First-principles data

Task: estimate the DFT (LDA) result for MgSnPb$_3$Te$_5$ in R3m (uniaxial [11$\bar{2}$0] strain of -2%).
Answer: hole mass (harmonic mean over directions) 0.134 m_e